harmonic transition-state theory on optB88-vdW//rev-vdW-DF2 gives CNH(ads) → CN(ads) + H(ads) on ε-TaN(10$\bar{1}$1) (N termination) (remark: the same calculation in rev-vdW-DF2 missed its lab check on barriers; a much lower path may exist) a log10 of the forward rate constant in s⁻¹ (200 °C) of 3.2, a log10 of the forward rate constant in s⁻¹ (300 °C) of 5.1, a log10 of the forward rate constant in s⁻¹ (400 °C) of 6.4 and a log10 of the backward rate constant in s⁻¹ (300 °C, per site at unit coverages) of -2.4.

harmonic transition-state theory on r2SCAN+rVV10//rev-vdW-DF2 predicts that the reaction MoH2(Cp)* → MoH2* + (Cp)* on Si-terminated Mo3Si(110) (remark: the same calculation in rev-vdW-DF2 missed its lab check on barriers) has a log10 of the forward rate constant in s⁻¹ (200 °C) of -13.9, a log10 of the forward rate constant in s⁻¹ (300 °C) of -9.2, a log10 of the forward rate constant in s⁻¹ (400 °C) of -5.9 and a log10 of the backward rate constant in s⁻¹ (300 °C, per site at unit coverages) of 6.2.

harmonic transition-state theory on optB88-vdW//rev-vdW-DF2 gives loss of the CH$_3$NC(CH$_3$)NCH$_2$ ligand from Ru(CH$_3$NC(CH$_3$)NCH$_2$)* to the Ru(10$\bar{1}$5) surface, leaving Ru* (remark: the same calculation in rev-vdW-DF2 missed its lab check on barriers; the barrier may be too low, as DFT didn't follow the whole path) a log10 of the forward rate constant in s⁻¹ (200 °C) of 5.2, a log10 of the forward rate constant in s⁻¹ (300 °C) of 6.5, a log10 of the forward rate constant in s⁻¹ (400 °C) of 7.4 and a log10 of the backward rate constant in s⁻¹ (300 °C, per site at unit coverages) of 5.9.

harmonic transition-state theory on rev-vdW-DF2 gives the elementary step CHC* + * → C2* + H* on Mo(111) (remark: this method missed its lab check on barriers) a log10 of the forward rate constant in s⁻¹ (200 °C) of 9.4, a log10 of the forward rate constant in s⁻¹ (300 °C) of 10.1, a log10 of the forward rate constant in s⁻¹ (400 °C) of 10.6 and a log10 of the backward rate constant in s⁻¹ (300 °C, per site at unit coverages) of 6.4.

harmonic transition-state theory on rev-vdW-DF2 predicts that the surface reaction Al(CH$_3$)F$_2$_ads → AlF$_2$_ads + CH$_3$_ads at the Al/Ni-terminated (110) surface of NiAl (remark: this method missed its lab check on barriers) has a log10 of the forward rate constant in s⁻¹ (200 °C) of 3.7, a log10 of the forward rate constant in s⁻¹ (300 °C) of 5.3, a log10 of the forward rate constant in s⁻¹ (400 °C) of 6.5, a log10 of the backward rate constant in s⁻¹ (300 °C, per site at unit coverages) of 10.9 and a log10 of the reaction probability per collision from the gas (300 °C) of 0.0.

harmonic transition-state theory on RPBE//rev-vdW-DF2 predicts that SiClF* → SiF* + Cl* on the Ni/Si-terminated NiSi(010) surface (lattice parameters b < a < c) (remark: the surface itself rearranges) has a log10 of the forward rate constant in s⁻¹ (200 °C) of 8.2, a log10 of the forward rate constant in s⁻¹ (300 °C) of 9.0, a log10 of the forward rate constant in s⁻¹ (400 °C) of 9.5 and a log10 of the backward rate constant in s⁻¹ (300 °C, per site at unit coverages) of 5.4.

harmonic transition-state theory on optB88-vdW//rev-vdW-DF2 predicts that CH$_2$OH(ads) → CH$_2$(ads) + OH(ads) on Ir(211) (remark: the same calculation in rev-vdW-DF2 missed its lab check on barriers) has a log10 of the forward rate constant in s⁻¹ (200 °C) of 9.1, a log10 of the forward rate constant in s⁻¹ (300 °C) of 9.9, a log10 of the forward rate constant in s⁻¹ (400 °C) of 10.5 and a log10 of the backward rate constant in s⁻¹ (300 °C, per site at unit coverages) of 1.5.

harmonic transition-state theory on optB88-vdW//rev-vdW-DF2 gives SiCl$_3$CH$_2$CHCH$_2$(ads) → SiCl$_2$CH$_2$CHCH$_2$(ads) + Cl(ads) on Si-terminated IrSi(011) (axes b < a < c) (remark: the same calculation in rev-vdW-DF2 missed its lab check on barriers) a log10 of the forward rate constant in s⁻¹ (200 °C) of 1.7, a log10 of the forward rate constant in s⁻¹ (300 °C) of 3.6, a log10 of the forward rate constant in s⁻¹ (400 °C) of 4.8, a log10 of the backward rate constant in s⁻¹ (300 °C, per site at unit coverages) of -9.4 and a log10 of the reaction probability per collision from the gas (300 °C) of -4.8.

harmonic transition-state theory on r2SCAN+rVV10//rev-vdW-DF2 gives MoOCl$_2$(ads) → MoCl$_2$(ads) + O(ads) on Si-terminated Mo$_5$Si$_3$(110) (remark: the same calculation in rev-vdW-DF2 missed its lab check on barriers) a log10 of the forward rate constant in s⁻¹ (200 °C) of 4.5, a log10 of the forward rate constant in s⁻¹ (300 °C) of 6.1, a log10 of the forward rate constant in s⁻¹ (400 °C) of 7.1 and a log10 of the backward rate constant in s⁻¹ (300 °C, per site at unit coverages) of -0.5.

harmonic transition-state theory on r2SCAN+rVV10//rev-vdW-DF2 gives the reaction CH3Cl* → CH3* + Cl* on Si-terminated C49-TiSi2(021) (axes a < c < b) (remark: the same calculation in rev-vdW-DF2 missed its lab check on barriers) a log10 of the forward rate constant in s⁻¹ (200 °C) of 9.6, a log10 of the forward rate constant in s⁻¹ (300 °C) of 10.1, a log10 of the forward rate constant in s⁻¹ (400 °C) of 10.5, a log10 of the backward rate constant in s⁻¹ (300 °C, per site at unit coverages) of -10.7 and a log10 of the reaction probability per collision from the gas (300 °C) of -1.9.

harmonic transition-state theory on rev-vdW-DF2 gives Ni(CH$_2$CHCH$_2$)$_2$(ads) → Ni(CH$_2$CHCH$_2$)(CH$_2$CHCH)(ads) + H(ads) on Si-terminated NiSi$_2$(111) (remark: this method missed its lab check on barriers) a log10 of the forward rate constant in s⁻¹ (200 °C) of 0.5, a log10 of the forward rate constant in s⁻¹ (300 °C) of 2.6, a log10 of the forward rate constant in s⁻¹ (400 °C) of 4.2, a log10 of the backward rate constant in s⁻¹ (300 °C, per site at unit coverages) of 3.5 and a log10 of the reaction probability per collision from the gas (300 °C) of 0.0.

harmonic transition-state theory on RPBE//rev-vdW-DF2 gives AlH$_2$F* dissociation to AlH$_2$* + F* on the CoAl(110) surface exposing both Al and Co a log10 of the forward rate constant in s⁻¹ (200 °C) of -3.7, a log10 of the forward rate constant in s⁻¹ (300 °C) of -1.0, a log10 of the forward rate constant in s⁻¹ (400 °C) of 1.0, a log10 of the backward rate constant in s⁻¹ (300 °C, per site at unit coverages) of 12.4 and a log10 of the reaction probability per collision from the gas (300 °C) of 0.0.

harmonic transition-state theory on rev-vdW-DF2 gives Ti(NH)Cl2* → TiNCl2* + H* on N/Ti-terminated TiN(100) (remark: this method missed its lab check on barriers) a log10 of the forward rate constant in s⁻¹ (200 °C) of 0.5, a log10 of the forward rate constant in s⁻¹ (300 °C) of 2.5, a log10 of the forward rate constant in s⁻¹ (400 °C) of 3.9 and a log10 of the backward rate constant in s⁻¹ (300 °C, per site at unit coverages) of 8.6.

harmonic transition-state theory on optB88-vdW//rev-vdW-DF2 predicts that the conversion of surface-bound NH$_3$ to surface-bound NH$_2$ and one H adatom on Rh(111) with acac preadsorbed at an areal density of 1.3 nm⁻² (1.57 nm² cell, acac: acetylacetonate) (remark: the same calculation in rev-vdW-DF2 missed its lab check on clean surfaces' barriers) has a log10 of the forward rate constant in s⁻¹ (200 °C) of -0.1, a log10 of the forward rate constant in s⁻¹ (300 °C) of 2.2, a log10 of the forward rate constant in s⁻¹ (400 °C) of 3.9 and a log10 of the backward rate constant in s⁻¹ (300 °C, per site at unit coverages) of 4.4.

harmonic transition-state theory on r2SCAN+rVV10//rev-vdW-DF2 predicts that the reaction SiH2Br2* → SiH2Br* + Br* on Si-terminated tetragonal WSi2(112) (remark: the same calculation in rev-vdW-DF2 missed its lab check on barriers) has a log10 of the forward rate constant in s⁻¹ (200 °C) of 10.2, a log10 of the forward rate constant in s⁻¹ (300 °C) of 10.5, a log10 of the forward rate constant in s⁻¹ (400 °C) of 10.7, a log10 of the backward rate constant in s⁻¹ (300 °C, per site at unit coverages) of -2.8 and a log10 of the reaction probability per collision from the gas (300 °C) of -2.0.

harmonic transition-state theory on r2SCAN+rVV10//rev-vdW-DF2 predicts that the conversion of surface-bound N(CH$_3$)$_2$ and HCOOH into surface-bound HN(CH$_3$)$_2$ and HCOO on W(110) (remark: the same calculation in rev-vdW-DF2 missed its lab check on barriers) has a log10 of the forward rate constant in s⁻¹ (200 °C, per site at unit coverages) of 6.5, a log10 of the forward rate constant in s⁻¹ (300 °C, per site at unit coverages) of 7.6, a log10 of the forward rate constant in s⁻¹ (400 °C, per site at unit coverages) of 8.4 and a log10 of the backward rate constant in s⁻¹ (300 °C, per site at unit coverages) of 4.6.

harmonic transition-state theory on r2SCAN+rVV10//rev-vdW-DF2 predicts that the reaction Ti(CH3)2Cp2* → Ti(cyclo[CCHCHCHCH])(CH3)2(Cp)* + H* on Al-terminated Al3Ti(110) precovered with 2.7 CH3CH(CH2)CH3 per nm² (lateral cell area: 1.87 nm²) (remark: the same calculation in rev-vdW-DF2 missed its lab check on clean surfaces' barriers; the program warned about an electronic state; an adsorbed state may be short-lived; it may split as it lands; the barrier may be too high, as the path starts above the reactants' lowest state; may be too fast, as any rise to the separated fragments isn't counted) has a log10 of the forward rate constant in s⁻¹ (200 °C) of -4.7, a log10 of the forward rate constant in s⁻¹ (300 °C) of -1.8 and a log10 of the forward rate constant in s⁻¹ (400 °C) of 0.3.

harmonic transition-state theory on rev-vdW-DF2 gives the reaction H2* + Cl* → HCl* + H* on Ru/Si-terminated CsCl-type RuSi(110) (remark: this method missed its lab check on barriers) a log10 of the forward rate constant in s⁻¹ (200 °C, per site at unit coverages) of 5.2, a log10 of the forward rate constant in s⁻¹ (300 °C, per site at unit coverages) of 6.4, a log10 of the forward rate constant in s⁻¹ (400 °C, per site at unit coverages) of 7.3 and a log10 of the backward rate constant in s⁻¹ (300 °C, per site at unit coverages) of 11.0.

harmonic transition-state theory on optB88-vdW//rev-vdW-DF2 gives the reaction RuCl4* + Al* → RuCl3* + AlCl* on Al-terminated RuAl(100) (remark: the same calculation in rev-vdW-DF2 missed its lab check on barriers; the saddle is only one stage's, and another may be higher; DFT didn't follow the whole path) a log10 of the forward rate constant in s⁻¹ (200 °C, per site at unit coverages) of 8.8, a log10 of the forward rate constant in s⁻¹ (300 °C, per site at unit coverages) of 9.4 and a log10 of the forward rate constant in s⁻¹ (400 °C, per site at unit coverages) of 9.9.

harmonic transition-state theory on RPBE//rev-vdW-DF2 gives CH$_3$N(CH)CH$_2$* dissociation to CH$_3$N(CH)CH* + H* on the RhAl(110) surface exposing both Al and Rh a log10 of the forward rate constant in s⁻¹ (200 °C) of 4.2, a log10 of the forward rate constant in s⁻¹ (300 °C) of 5.7, a log10 of the forward rate constant in s⁻¹ (400 °C) of 6.7 and a log10 of the backward rate constant in s⁻¹ (300 °C, per site at unit coverages) of 8.6.

harmonic transition-state theory on RPBE//rev-vdW-DF2 gives CH$_2$C(O)CHC(O)O(ads) → CH$_2$C(CH)O(ads) + CO$_2$(ads) on Cu(111) a log10 of the forward rate constant in s⁻¹ (200 °C) of 6.8, a log10 of the forward rate constant in s⁻¹ (300 °C) of 8.1, a log10 of the forward rate constant in s⁻¹ (400 °C) of 9.1 and a log10 of the backward rate constant in s⁻¹ (300 °C, per site at unit coverages) of 5.2.

harmonic transition-state theory on optB88-vdW//rev-vdW-DF2 predicts that the reaction Ti(CH3CH(CH3)O)2* → Ti(CH3CH(CH3)O)(CH3C(CH3)O)* + H* on Al-terminated γ-TiAl(110) (remark: the same calculation in rev-vdW-DF2 missed its lab check on barriers; the barrier may be too low, as DFT didn't follow the whole path) has a log10 of the forward rate constant in s⁻¹ (200 °C) of 3.8, a log10 of the forward rate constant in s⁻¹ (300 °C) of 5.3, a log10 of the forward rate constant in s⁻¹ (400 °C) of 6.3 and a log10 of the backward rate constant in s⁻¹ (300 °C, per site at unit coverages) of 7.5.

harmonic transition-state theory on rev-vdW-DF2 gives the reaction CH2C(CH2)NC* → CH2CCH2* + CN* on Ni-terminated δ-Ni2Si(100) (axes b < a < c) (remark: this method missed its lab check on barriers) a log10 of the forward rate constant in s⁻¹ (200 °C) of -0.2, a log10 of the forward rate constant in s⁻¹ (300 °C) of 2.3, a log10 of the forward rate constant in s⁻¹ (400 °C) of 4.0 and a log10 of the backward rate constant in s⁻¹ (300 °C, per site at unit coverages) of 1.8.

harmonic transition-state theory on optB88-vdW//rev-vdW-DF2 predicts that the reaction cyclo[CH2CHCHCHCHCHCHCH]* → cyclo[CCHCH2CHCHCHCHCH]* + H* on Al-terminated θ-CuAl2(001) (remark: the same calculation in rev-vdW-DF2 missed its lab check on barriers; the surface itself rearranges) has a log10 of the forward rate constant in s⁻¹ (200 °C) of -2.4, a log10 of the forward rate constant in s⁻¹ (300 °C) of 0.2, a log10 of the forward rate constant in s⁻¹ (400 °C) of 2.1 and a log10 of the backward rate constant in s⁻¹ (300 °C, per site at unit coverages) of 1.5.